{"compound": "Cu(111) (clean surface)", "system": "surface Cu atom (bonded to 9 Cu, and to N of the adsorbate; 0.2 Å above the adsorbate-free surface's top heavy atom) beside intact adsorbed SiMe3(NH2), coverage 1.14 per nm²", "method": "RPBE ΔSCF on r²SCAN+rVV10 geometries", "remark": "its lab check passed, but had no case like this", "Cu 2p3/2 BE (vs. E_F, one-point calibration to experiment) [eV]": 932.50, "ΔBE(Cu 2p3/2) vs. the substrate peak [eV]": -0.31}